{"formula": "gaseous SnH(OH)2⁺", "case": "singlet, cation of: hydridodihydroxotin", "xc": "ωB97X-D3(BJ)", "zero-point energy [eV]": 0.920, "lowest harmonic wavenumber ν̃_min [1/cm]": 170, "maximum harmonic wavenumber ν̃_max [1/cm]": 3834}
{"formula": "Al(C2H5)3 on Al/Ni-terminated NiAl(110) with 5.3 preadsorbed C2H5 per nm²", "case": "0.94 nm² cell", "xc": "optB88-vdW//rev-vdW-DF2", "remark": "the same calculation in rev-vdW-DF2 missed its lab check on clean surfaces; the layer rearranges into a lower form than its reference; an adsorbed state may be short-lived; it binds differently on the clean surface", "change in E_ads with respect to the pristine surface (positive = less strongly bound) [eV]": 0.37}
{"formula": "α-cristobalite SiO2(101) with 4.9 single silanols per nm²", "case": "Cl atom (in AlCl2; bonded to Al; accepting an H bond from O; one of 2 alike) of the adsorbed product of the step O-H* + AlCl3 → O-AlCl2* + HCl, coverage 0.61 per nm²", "xc": "r2SCAN+rVV10", "remark": "the product may have lower forms", "internuclear distance of the chlorine-aluminum bond [angstrom]": 2.12, "d(H···A) of the H-bond accepted from O [angstrom]": 2.51, "height above the topmost non-hydrogen atom of the adsorbate-free surface [angstrom]": 2.0}
{"formula": "the aqueous cleavage of the Si-N bond of Si(NH2)3-N(SiH3)2 (a cluster model of silicon nitride) by HF", "case": "3 further explicit waters, etchant at 1 mol/L, associative path", "xc": "LC-ωPBE-D3(BJ)/SMD//B3LYP-D4", "remark": "this method missed its lab check", "Gibbs free energy of the third intermediate (adduct) relative to the separated reactants at 25 °C [kJ/mol]": -52.1, "Gibbs free energy change at 25 °C from the separated reactants to transition state 4 (in which 2 H transfers occur) [kJ/mol]": 13.5, "G_rel of the 4th intermediate (adduct, 25 °C, separated reactants as reference) [kJ/mol]": 9.6, "G(product complex) − G(separated reactants) at 25 °C [kJ/mol]": -70.6}
{"formula": "clean Mo(110) surface", "case": "C atom (bonded to H and 2 N) of intact adsorbed 1,2,4-triazole, coverage 0.89 per nm²", "xc": "RPBE ΔSCF on r2SCAN+rVV10 geometries", "remark": "not checked against measurements", "core-level C 1s binding-energy shift (relative to C bonded to H and 2 N in gaseous triazole, 1.32 and 1.36 Å from its heavy neighbours, after adding the adsorbate-free surface's work function) [eV]": -1.80}
{"formula": "CHNH on Si-terminated NiSi2(111)", "xc": "rev-vdW-DF2", "net charge of the adsorbed species by Bader analysis [e]": -1.36, "work-function difference between the surface with and without the adsorbate, one adsorbate per 1.15 nm² [eV]": -0.37, "maximum harmonic vibrational wavenumber of the adsorbate [1/cm]": 3411}
{"formula": "Al-terminated RuAl(100) with one Al atom in the surface plane replaced by Nb", "xc": "rev-vdW-DF2", "remark": "this method missed its lab check on pure metals; run without spin, though it may be magnetic", "formation energy of substitutional Nb on the Al site (referenced to the elemental solids) [eV]": 1.02, "segregation energy relative to the equivalent site 5.8 Å below the surface (negative if this site is favored) [eV]": 1.20}
{"formula": "a bilayer of WSSe (Se-W-S from the bottom) on WSSe (S-W-Se from the bottom) in AbA BcB stacking", "case": "sites lettered from the bottom, anions in capitals, doped by two symmetric gates, carriers at 300 K, atoms held fixed, steps are vacuum above minus below, each extrapolated to the plane midway between the outermost atoms", "xc": "rev-vdW-DF2", "remark": "the same calculation in r2SCAN+rVV10 missed its lab check", "ΔV at n_e = 3×10¹³ cm⁻² [mV]": -14.8}
{"formula": "a-Al2O3 slab with 7.2 surface OH per nm²", "case": "reaction O-[C3H9Si]* + MoOCl4 → O-MoOCl3* + [C3H9Si]Cl at a full inhibitor layer of (dimethylamino)trimethylsilane (bound by SiMe3(NMe2) + H* → SiC3H9* + C2H7N; 2.7 per nm²), less one molecule per cell,, 1.11 nm² cell, gas at 10 Pa", "xc": "transition-state theory on rev-vdW-DF2//r2SCAN+rVV10", "remark": "not checked against measurements; one patch of a glass that a learned potential made; the slab has a lower form; with estimated vibrations", "decadic logarithm of the rate coefficient in s⁻¹ for reaction out of the adsorbed state at 400 °C": 5.0}
{"formula": "tetragonal (P42/nmc) Hf0.5Zr0.5O2 with Zn on 9.38% of the cation sites and compensating vacancies on 4.69% of the O sites", "case": "stress-free, one quasi-random Zr15Hf14Zn3O61 cell", "xc": "r2SCAN+rVV10", "remark": "the tetragonal cell is distorted, and is tetragonal only on average", "⟨Z*⟩ of Zn [e]": 2.36, "⟨Z*⟩ of Hf [e]": 5.20, "⟨Z*⟩ of Zr [e]": 5.28, "⟨Z*⟩ of O [e]": -2.61}
{"formula": "the aqueous cleavage of the Si-O bond of SiF-O at a corner of the cube Si8O12, whose other corners bear H (a cluster model of SiO2) by H3PO4", "case": "3 further explicit waters, etchant at 1 mol/L, associative path", "xc": "PBE0-D3(BJ)/SMD//B3LYP-D4", "remark": "this method missed its lab check; the change with temperature is unreliable", "log10 of the pseudo-first-order Eyring rate constant per bond in s⁻¹ at 80 °C and 1 mol/L etchant": 0.5, "log10 of the pseudo-first-order Eyring rate constant per bond in s⁻¹ at 160 °C and 1 mol/L etchant": 0.7}
{"formula": "CHOH adsorbate on γ-phase TiAl(110) with Al termination", "xc": "rev-vdW-DF2", "remark": "some starts fell apart, so it may be short-lived", "net charge of the adsorbed species by Bader analysis [e]": -1.70, "work-function difference between the surface with and without the adsorbate, one adsorbate per 1.37 nm² [eV]": -0.14, "maximum harmonic vibrational wavenumber of the adsorbate [1/cm]": 3486}
{"formula": "Si(100)-(2×1), with one OH and one H on each dimer, and every OH on the same side of the row", "case": "band of the rock of CH2 bonded to C and N (mixed with the rock of CH3 bonded to C; rock of CH3 bonded to N; the higher in wavenumber of 2 such; one mode per cell) at the reacting site after the step O-H* + Hf(NEtMe)4 → O-Hf(NEtMe)3* + HNEtMe, 1.2 nm² cell", "xc": "rev-vdW-DF2", "remark": "not checked against measurements; the product may have lower forms", "surface-normal component of the infrared intensity per cell [km/mol]": 0.1}
{"formula": "amorphous MoO3 with 4.1 OH per nm² (a model of molybdenum's native oxide)", "case": "reaction O-H* + Ru(tmm)(CO)3 → O-Ru(CO)3(tmm·H)* (Ru(tmm)(CO)3 = tricarbonyl(trimethylenemethane)ruthenium) at a full inhibitor layer of (dimethylamino)trimethylsilane (bound by SiMe3(NMe2) + H* → SiC3H9* + C2H7N; 2.7 per nm²), less one molecule per cell,, 1.46 nm² cell, gas at 10 Pa", "xc": "transition-state theory on r2SCAN+rVV10", "remark": "not checked against measurements; a structure isn't fully relaxed; from a constrained structure, not a true saddle; one patch of a glass that a learned potential made; the product can fall back, so it assumes a further step that takes 1 s; with estimated vibrations", "log10 of the net rate per site in s⁻¹ at 150 °C, ignoring competing reactions": -3.1, "log10 of the net rate per site in s⁻¹ at 250 °C, ignoring competing reactions": -5.1, "log10 of the net rate per site in s⁻¹ at 350 °C, ignoring competing reactions": -6.4}
{"formula": "C", "sg": "Fd-3m", "case": "C_i-C_i complex, charge -1, spin 1/2, about C1 symmetry, nucleus: C with 4 C at 1.53 to 1.55 Å, 2.4 Å from the atom with the most spin", "xc": "r2SCAN on HSE06 geometries", "spin-up minus spin-down electron count in the atom's Voronoi cell [electrons]": 0.021}
{"formula": "amorphous In-Ga-Zn-O (In:Ga:Zn = 4:2:3)", "case": "O atom (bonded to 4 In; 2.61 Å from the defect) at interstitial H (charge -1; as H on metal; nearest metals Zn at 1.8 Å, In at 1.9 Å, Zn at 3.0 Å, Zn at 3.1 Å and In at 3.2 Å)", "xc": "LAK on r2SCAN geometries", "remark": "such values missed their lab check; a learned potential made the glass; usually not the lowest form at this charge", "NQCC C_Q for ¹⁷O [MHz]": 2.97}
{"formula": "clean Y2O3(111), bixbyite (D5_3) structure", "case": "ligand transfer O* + Hacac → O-H* + acac*, which hands acac to a top Y atom (originally bonded to 5 O), 1.94 nm² cell", "xc": "RPBE//r2SCAN+rVV10", "remark": "not checked against measurements; a lower path may exist", "E(TS) − E(adsorbed state) [eV]": 0.09, "TS energy relative to separated reactants [eV]": 0.01, "transition-state energy relative to the final state, E_TS − E_FS [eV]": 1.02}
{"formula": "polar orthorhombic (Pca21) Hf0.5Zr0.5O2 with Si on 3.12% of the cation sites and uncompensated vacancies on 3.12% of the O sites", "case": "stress-free, one quasi-random Zr16Hf15SiO62 cell", "xc": "r2SCAN+rVV10", "Si effective coordination number": 2.0, "mean Si bond length [angstrom]": 1.793, "Hf effective coordination number": 6.6, "mean Hf bond length [angstrom]": 2.129, "Zr effective coordination number": 6.6, "mean Zr bond length [angstrom]": 2.142}
{"formula": "rutile TiO2", "sg": "P42/mnm", "case": "interstitial Ar", "xc": "DD-RSH-CAM", "remark": "the carriers may be the host's own; a lower state may be missing; this method missed its lab check", "lowest stable net charge [e]": 0.00}
{"formula": "an extra C atom in amorphous TiSi", "case": "in one cell, at the most stable site, with nearby atoms Si 1.88, Ti 2.10, Ti 2.12, Ti 2.12, Ti 2.15, Ti 2.17 Å away", "xc": "r2SCAN meta-GGA", "remark": "a learned potential made the glass", "C Bader charge [e]": -2.23, "approximate partial molar volume of carbon (per atom) [Å^3]": 3.5, "max. host atom displacement (Ti moves most) [angstrom]": 0.28}
{"formula": "the reaction NH3* + F* → NH2* + HF* on Ir(111) precovered with 13.6 F per nm²", "case": "1.03 nm² cell", "xc": "RPBE//rev-vdW-DF2", "remark": "only an estimate, as no saddle converged", "reaction barrier referenced to the separately adsorbed reactants [eV]": 1.25, "transition-state destabilization relative to the clean surface, both energies referenced to the gas (positive = less stable) [eV]": -0.66}
{"formula": "single Rh adatom at an Co-substituted A-type step of Rh(111), with every second edge atom replaced by Co", "xc": "RPBE", "remark": "the same calculation in r2SCAN+rVV10 missed its lab check on barriers; the added element's arrangement is assumed", "hopping activation energy on the upper side of the step, on the terrace [eV]": 0.185, "activation energy for adatom hopping along the foot of the step [eV]": 0.752, "descent saddle-point energy for the hop mechanism, relative to the upper-edge adsorption site [eV]": 0.557, "ES barrier for descent by hopping, E_saddle(step) − E_saddle(terrace) [eV]": 0.207, "descent saddle-point energy for the exchange mechanism, relative to the upper-edge adsorption site [eV]": 0.236, "Ehrlich–Schwöbel barrier via atomic exchange (saddle-point energy at the step minus that on the terrace) [eV]": -0.115}
{"formula": "Al(N(CH3)2)3* + RhF6* → Al(N(CH3)2)3F* + RhF5* on the Al/Rh-terminated RhAl(110) surface", "xc": "rev-vdW-DF2", "remark": "this method puts whole depositions too far uphill", "ΔE of reaction with adsorbates at infinite separation [eV]": -3.72}
{"formula": "second intermediate for Si-N bond breaking in silicon nitride wet etching (cluster model Si(NH2)(OH)2-NH2, aqueous, H2O attack assisted by H3PO4)", "case": "3 further explicit waters, etchant at 1 mol/L, associative path; at this point: adduct", "xc": "ωB97M-V/SMD//B3LYP-D4", "WBI(Si–N_leaving)": 0.41, "intrinsic atomic orbital partial charge on the central silicon atom [e]": 1.82, "intrinsic atomic orbital (IAO) charge of the departing nitrogen [e]": -0.77}
{"formula": "amorphous indium gallium oxide with an atomic In:Ga ratio of 2:1", "case": "O atom (bonded to 3 In and 1 Ga; 3.85 Å from the defect) at an O vacancy holding one H (charge +1; as H on metal; the missing O was bonded to 2 In and 1 Ga; nearest metals Ga at 1.9 Å, In at 2.0 Å, In at 2.1 Å, Ga at 3.4 Å and In at 3.6 Å)", "xc": "r2SCAN meta-GGA", "remark": "not checked against measurements; a learned potential made the glass; without the cell's charged background, about 0.2 eV higher per unit of positive charge; with the core hole its sign may differ", "initial-state chemical shift of the O 1s binding energy from its mean in the defect-free film [eV]": 0.14, "initial-state oxygen 1s core-electron binding energy minus that of the same atom without the defect [eV]": 0.06}
{"formula": "CH3C(CH2)CH3_ads → CH3C(CH2)CH2_ads + H_ads on silicon-terminated tetragonal WSi2(112)", "xc": "optB88-vdW//rev-vdW-DF2", "remark": "not checked against measurements", "ΔE of reaction with adsorbates at infinite separation [eV]": -0.36}
{"formula": "one He atom on free-standing pristine monolayer InSe", "case": "in its well within the opening", "xc": "HSE06-D3(BJ) on r2SCAN+rVV10 geometries", "computed Γ–Γ electronic gap with 64 membrane atoms per supercell [eV]": 2.38}
{"formula": "reaction SiH3N(C(CH3)(NCH3))(CH3)* → Me-amd* + SiH3* on Sc/Si-terminated ScSi(010) (axes c < a < b)", "case": "Me-amd: N,N'-dimethylacetamidinate", "xc": "harmonic transition-state theory on RPBE//rev-vdW-DF2", "remark": "the program warned about an electronic state; it probably has a faster way to split", "300 °C reverse rate constant per site at unit coverages, log10(k/s⁻¹)": -0.9}
{"formula": "bare W(110)", "case": "reaction [C5H4N]* + Mo(CO)6 → [C5H4N]Mo(CO)5* + CO at a full inhibitor layer of pyridine (bound by pyridine → C5H4N* + ½ H2; 4.7 per nm²), less one molecule per cell,, 1.48 nm² cell, gas at 10 Pa", "xc": "transition-state theory on rev-vdW-DF2//r2SCAN+rVV10", "remark": "not checked against measurements; from a constrained structure, not a true saddle; other bonds change too; the top may be a constrained point on the way into the layer; with estimated vibrations", "decadic logarithm of the rate coefficient in s⁻¹ for reaction out of the adsorbed state at 250 °C": -4.8}
{"formula": "InGaZnO4 in a low-density amorphous state at 4.75 g/cm³", "case": "O atom (bonded to 2 Ga and 1 Zn at 1.87 to 1.99 Å), defect-free, quenched sample 7", "xc": "HSE06 on r2SCAN geometries", "remark": "such values missed their lab check; a learned potential made the glass", "NQCC C_Q for ¹⁷O [MHz]": 4.90}
{"formula": "bare monoclinic-phase HfO2 (-111) substrate", "case": "Cl atom (in Cl4Si2; bonded to Si; one of 2 alike) of reacted Si2Cl6 (split into Cl4Si2 (on Hf and O) and 2 × Cl (on Hf)), coverage 0.76 per nm²", "xc": "r2SCAN ΔSCF on r2SCAN+rVV10 geometries", "remark": "its lab check passed, but had no case like this; other products may be lower", "Cl 2p3/2 XPS binding energy referred to the vacuum level of the surface before adsorption and calibrated to a single measured peak [eV]": 205.56}
{"formula": "Ga vacancy near the a-HfO2/a-InGa3Zn2O8 heterojunction", "case": "3.0 Å into the amorphous InGa3Zn2O8 from interface 1", "xc": "r2SCAN meta-GGA", "remark": "one site in one model; a metastable level in HSE06; the glass itself may hold the carrier; the defect moves or rebonds away from this site; includes a wider rearrangement of the stack; the same calculation in HSE06 missed its lab check", "E_t − E_v (+2/+1), a-InGa3Zn2O8 [eV]": 0.38}